| Formula | Symmetry | System | Theory | Remark | Result | observed |
|---|---|---|---|---|---|---|
| orthorhombic TiNbO₄ | Cmmm, no. 65 | (100) facet, film thickness 6.7 Å | PBE | - | mean distance to the nearest neighbour 1.911 Å; distance between the film's outermost nuclei 6.259 Å; shortest distance between two atoms 1.820 Å | - |
| cubic Hf₄CN₃ | Pm3̄m, no. 221 | - | r2SCAN+rVV10 | doubtful: it includes the strain energy of another functional's geometry | formation energy -1.89 eV per atom | - |
| 3C-SiC | F-43m | In substituting for Si, 1 in 27 | LDA | doubtful: the moment doesn't fit the electron count, so bands are partly filled on this k-mesh | net spin moment of the cell 0.594 μB; largest spin moment on one atom 0.076 μB | - |
| B20 nickel monosilicide | P2₁3, no. 198 | (001) facet, film thickness 4.5 Å | PBE | - | mean distance to the nearest neighbour 2.300 Å; distance between the film's outermost nuclei 2.856 Å; shortest distance between two atoms 2.283 Å | - |
| AgCuAl2 | R3m | - | EAM (force field) | without LO-TO splitting | highest zone-center phonon 287 cm⁻¹ | - |
| Sb4SeTe5 | P-1 | neutral Se-on-Te antisite (site 1 of 3), 30-atom cell | rev-vdW-DF2 | - | mean outward shift of the defect site's first shell of neighbours -0.050 Å; largest shift of a host atom 0.064 Å | - |
| InAlN2 | P3m1 | - | PBE | - | theoretical widest gap near the Fermi level 0.393 eV; theoretical gap between filled and empty levels 0.393 eV | Al0.5In0.5N (alloy, wurtzite, P63mc): optical gap 2.56 eV (film, sputtered on sapphire, degenerate n-type 10^20-10^21 cm-3, Burstein-Moss shifted) |
| orthorhombic TiTaGe₂ | Amm2, no. 38 | (010) facet, film thickness 7.5 Å | LDA | - | work function 4.00 eV | - |
| monoclinic Ge₃Hf₂SiN₈ | C2, no. 5 | - | PET-MAD-S 1.6+D3(BJ) (machine-learned potential) | - | volume 11.3 Å³ per atom | - |
| Ca3Au | Pnma | (100) surface, 11.7 Å film | PBEsol | - | surface energy 0.68 J/m² | - |
| triclinic CaGe₂O₅ | P1̄, no. 2 | neutral O vacancy defect (site 5 of 5), 32 atoms/cell | PBE0 | - | theoretical widest gap near the Fermi level 4.085 eV; theoretical gap between filled and empty levels 4.085 eV | - |
| Bi2PCl2I | Pmn21 | - | LDA | - | volume 29.5 Å³ per atom | - |
| gold | - | (111) facet, film thickness 16.5 Å | PBEsol | - | mean distance to the nearest neighbour 2.883 Å; distance between the film's outermost nuclei 14.15 Å; shortest distance between two atoms 2.881 Å | - |
| cubic Cs₃TeF | Pm3̄m, no. 221 | neutral Te vacancy defect, relative to the pure elements, supercell of 35 atoms | PBE | - | formation energy 3.82 eV | - |
| monoclinic AlGa₅As₆ | Cm, no. 8 | (010) facet, film thickness 6.1 Å | PBE | - | ionization energy 5.13 eV | - |
| trigonal SrAlSnH | P3m1, no. 156 | P atom occupying a Sn lattice site, 1 out of 9 | r2SCAN | - | lattice constant a 4.464 Å; lattice constant c 5.089 Å; mean distance from the doped site to its 3 nearest neighbours 2.461 Å; change in volume per atom -1.884 % | - |